DFT results

| Formula | Space group | Functional | Remark | Result |
|---|---|---|---|---|
| rhombohedral MgZnSe₂ | #160 | optPBE-vdW | - | elastic stiffness constant C13 30.79 GPa; elastic stiffness constant C33 89.77 GPa; elastic stiffness constant C44 16.82 GPa; Poisson's ratio (Voigt–Reuss–Hill average) 0.322; longitudinal acoustic velocity (polycrystalline average) 4.353 km/s; polycrystalline transverse sound velocity 2.231 km/s |
| hexagonal Na₃Ba₃AsSb₂ | #189 | DFT (PBEsol) | - | elastic stiffness constant C13 19.28 GPa; elastic stiffness constant C33 59.01 GPa; elastic stiffness constant C44 24.28 GPa; Poisson's ratio (Voigt–Reuss–Hill average) 0.229; longitudinal acoustic velocity (polycrystalline average) 3.539 km/s; polycrystalline transverse sound velocity 2.098 km/s |
| trigonal Ru₃Cu₂Ag | #156 | DFT (PBEsol) | - | elastic stiffness constant C13 119.4 GPa; elastic stiffness constant C33 346.7 GPa; elastic stiffness constant C44 67.93 GPa; maximum local spin moment 0.194 Bohr magnetons; ħω_p (directional average) 5.598 eV; unscreened plasma energy in the basal plane 6.283 eV |
| trigonal In₃Al₃P₂As₄ | #156 | DFT (PBEsol) | - | elastic stiffness constant C13 37.60 GPa; elastic stiffness constant C33 129.9 GPa; elastic stiffness constant C44 28.89 GPa; Poisson's ratio (Voigt–Reuss–Hill average) 0.286; empirical Vickers hardness estimate 5.039 GPa; longitudinal acoustic velocity (polycrystalline average) 5.006 km/s |
| tetragonal AgCuAl₂Se₄ | #121 | DFT (r2SCAN) | - | elastic stiffness constant C13 55.02 GPa; elastic stiffness constant C33 86.10 GPa; elastic stiffness constant C44 29.31 GPa; Poisson's ratio (Voigt–Reuss–Hill average) 0.342; longitudinal acoustic velocity (polycrystalline average) 4.478 km/s; polycrystalline transverse sound velocity 2.193 km/s |
| rhombohedral Ba₂AuSi | #160 | DFT (PBEsol) | - | elastic stiffness constant C13 5.77 GPa; elastic stiffness constant C33 28.03 GPa; elastic stiffness constant C44 1.69 GPa; ħω_p (directional average) 2.571 eV; unscreened plasma energy in the basal plane 2.872 eV; c-axis Drude plasma frequency 1.827 eV |
| tetragonal NbRhCo₂ | #123 | DFT (PBEsol) | - | elastic stiffness constant C13 189.2 GPa; elastic stiffness constant C33 406.6 GPa; elastic stiffness constant C44 190.2 GPa; ħω_p (directional average) 4.842 eV; unscreened plasma energy in the basal plane 4.774 eV; c-axis Drude plasma frequency 4.975 eV |
| tetragonal ZrAlZn | #107 | DFT (PBEsol) | - | elastic stiffness constant C13 83.58 GPa; elastic stiffness constant C33 137.7 GPa; elastic stiffness constant C44 84.93 GPa; Poisson's ratio (Voigt–Reuss–Hill average) 0.338; longitudinal acoustic velocity (polycrystalline average) 5.099 km/s; polycrystalline transverse sound velocity 2.524 km/s |
| trigonal LiHgSBr | #156 | DFT (PBEsol) | - | elastic stiffness constant C13 21.22 GPa; elastic stiffness constant C33 43.58 GPa; elastic stiffness constant C44 6.93 GPa; Poisson's ratio (Voigt–Reuss–Hill average) 0.369; longitudinal acoustic velocity (polycrystalline average) 3.093 km/s; polycrystalline transverse sound velocity 1.410 km/s |
| GeAlSbSe | P3m1 | rev-vdW-DF2 | - | elastic stiffness constant C13 13.70 GPa; elastic stiffness constant C33 22.00 GPa; elastic stiffness constant C44 8.70 GPa; Poisson's ratio (Voigt–Reuss–Hill average) 0.250 |
| YIrH6 | R-3m | vdW-DF2 | - | elastic stiffness constant C13 41.09 GPa; elastic stiffness constant C33 138.4 GPa; elastic stiffness constant C44 22.54 GPa; Poisson's ratio (Voigt–Reuss–Hill average) 0.292; longitudinal acoustic velocity (polycrystalline average) 4.340 km/s; polycrystalline transverse sound velocity 2.352 km/s |
| tetragonal Zn₂AsBr | #122 | DFT (PBEsol) | - | elastic stiffness constant C13 34.93 GPa; elastic stiffness constant C33 66.18 GPa; elastic stiffness constant C44 21.51 GPa; Poisson's ratio (Voigt–Reuss–Hill average) 0.328; longitudinal acoustic velocity (polycrystalline average) 3.656 km/s; polycrystalline transverse sound velocity 1.848 km/s |
| tetragonal WMoPt₂ | #139 | DFT (PBEsol) | - | elastic stiffness constant C13 217.0 GPa; elastic stiffness constant C33 507.6 GPa; elastic stiffness constant C44 206.7 GPa; ħω_p (directional average) 4.833 eV; unscreened plasma energy in the basal plane 4.532 eV; c-axis Drude plasma frequency 5.386 eV |
| HfIrCu2 | P4/mmm | DFT (PBEsol) | - | elastic stiffness constant C13 155.2 GPa; elastic stiffness constant C33 224.4 GPa; elastic stiffness constant C44 81.54 GPa; ħω_p (directional average) 4.684 eV; unscreened plasma energy in the basal plane 5.234 eV; c-axis Drude plasma frequency 3.322 eV |
| tetragonal V₂CuAl | #123 | hybrid DFT (HSE06) | - | elastic stiffness constant C13 117.8 GPa; elastic stiffness constant C33 276.1 GPa; elastic stiffness constant C44 120.1 GPa; Poisson's ratio (Voigt–Reuss–Hill average) 0.369 |
| trigonal LiIrSe₂ | #164 | GAM | - | elastic stiffness constant C13 28.63 GPa; elastic stiffness constant C33 57.19 GPa; elastic stiffness constant C44 20.78 GPa; Poisson's ratio (Voigt–Reuss–Hill average) 0.258; longitudinal acoustic velocity (polycrystalline average) 3.528 km/s; polycrystalline transverse sound velocity 2.015 km/s |
| tetragonal Pt₂CuAl | #139 | DFT (PBEsol) | - | elastic stiffness constant C13 189.5 GPa; elastic stiffness constant C33 267.7 GPa; elastic stiffness constant C44 102.9 GPa; ħω_p (directional average) 6.805 eV; unscreened plasma energy in the basal plane 5.897 eV; c-axis Drude plasma frequency 8.330 eV |
| tetragonal Mn₂FeGa | #123 | hybrid DFT (HSE06) | doubtful: it relaxed to a cell whose proportions differ from the given one's by over 8% | elastic stiffness constant C13 66.20 GPa; elastic stiffness constant C33 139.6 GPa; elastic stiffness constant C44 83.34 GPa; maximum local spin moment 4.162 Bohr magnetons; Poisson's ratio (Voigt–Reuss–Hill average) 0.212; longitudinal acoustic velocity (polycrystalline average) 5.137 km/s |
| tetragonal Al₅AsSb₄ | #119 | DFT (r2SCAN) | - | elastic stiffness constant C13 43.15 GPa; elastic stiffness constant C33 90.04 GPa; elastic stiffness constant C44 43.35 GPa; Poisson's ratio (Voigt–Reuss–Hill average) 0.257; empirical Vickers hardness estimate 5.179 GPa; longitudinal acoustic velocity (polycrystalline average) 5.048 km/s |
| hexagonal TiAuAl | #187 | hybrid DFT (HSE06) | - | elastic stiffness constant C13 82.30 GPa; elastic stiffness constant C33 226.5 GPa; elastic stiffness constant C44 61.32 GPa; Poisson's ratio (Voigt–Reuss–Hill average) 0.294; longitudinal acoustic velocity (polycrystalline average) 5.061 km/s; polycrystalline transverse sound velocity 2.733 km/s |
| FePt2Pd | P4/mmm | hybrid DFT (HSE06) | not the ground state | elastic stiffness constant C13 180.5 GPa; elastic stiffness constant C33 256.9 GPa; elastic stiffness constant C44 89.02 GPa; maximum local spin moment 3.599 Bohr magnetons; Poisson's ratio (Voigt–Reuss–Hill average) 0.379; longitudinal acoustic velocity (polycrystalline average) 4.280 km/s |
| tetragonal Al₂SiTe | #122 | DFT (PBEsol) | - | elastic stiffness constant C13 42.85 GPa; elastic stiffness constant C33 86.52 GPa; elastic stiffness constant C44 36.65 GPa; Poisson's ratio (Voigt–Reuss–Hill average) 0.281; longitudinal acoustic velocity (polycrystalline average) 5.359 km/s; polycrystalline transverse sound velocity 2.959 km/s |
| trigonal Li₃YAs₂ | #164 | hybrid DFT (HSE06) | - | elastic stiffness constant C13 21.51 GPa; elastic stiffness constant C33 126.4 GPa; elastic stiffness constant C44 49.92 GPa; Poisson's ratio (Voigt–Reuss–Hill average) 0.171; longitudinal acoustic velocity (polycrystalline average) 5.494 km/s; polycrystalline transverse sound velocity 3.460 km/s |
| KInSe2 | P-3m1 | DFT (PBEsol) | - | elastic stiffness constant C13 18.59 GPa; elastic stiffness constant C33 74.22 GPa; elastic stiffness constant C44 20.25 GPa; Poisson's ratio (Voigt–Reuss–Hill average) 0.270; longitudinal acoustic velocity (polycrystalline average) 3.741 km/s; polycrystalline transverse sound velocity 2.099 km/s |